- Sc$_{2}$InAl$_{2}$N$_{5}$ [R3m], substitutional Ge on the In site, 1 in 4: PBE calculated widest band gap in the vicinity of the Fermi level 0.758 eV, calculated gap between the highest occupied and lowest unoccupied levels 0.000 eV